Computed values

[HISS] interstitial molecular O2 in amorphous indium zinc oxide (In:Zn = 1:1), at a site beside a void where it rests at charge 0 as a triplet O2 molecule, with O bonded to Zn at 2.30 Å, In at 2.46 Å, and O bonded to Zn at 2.47 Å (remark: a learned potential made the glass; not checked against measurements, and a related check on crystals missed; one site in one model; includes a lasting rearrangement of the glass): transition level below conduction band (-1/-2) = 1.54 eV
[PBEsol ΔSCF on HSE06 geometries] non-crystalline Al2O3 on (001)-oriented In2O3 in the bixbyite structure, added Cl atom (bonded to 4 In at 2.43 to 2.79 Å; 2.5 Å into the bixbyite In2O3 from the interface) at an O vacancy with added Cl (charge +1; 2.5 Å into the bixbyite In2O3 from the interface) in a stack (remark: atoms' shifts narrowly missed their lab check; one small model of the interface; includes a wider rearrangement of the stack): core-level Cl 2p3/2 binding energy (from the valence band maximum of bixbyite In2O3, calibrated to one measured line) = 197.83 eV
[rev-vdW-DF2//r²SCAN+rVV10] fluorinated anatase TiO2(101), with 10.3 F per nm², reaction Ti(HCOO)* + 3 F* → Ti vacancy + TiF3(HCOO)(g) at a top Ti atom (originally bonded to 4 O and 2 F), surface unit cell of 1.16 nm² (remark: not checked against measurements): desorption energy of the etch product = 2.87 eV
[binary-encounter-Bethe (BEB) theory on Hartree-Fock orbitals with an ωB97M-V threshold] gaseous Al(iBu)Cl2, name: dichloro(isobutyl)aluminium (remark: this method missed its lab check): peak total electron-impact ionization cross section = 19.0 Å²